Calculated properties

Ti2Si (I4/mcm) was studied in HSE06 (remark: doubtful: it includes the strain energy of another functional's geometry), where its energy relative to the P-62m phase equals 2.89 meV/atom.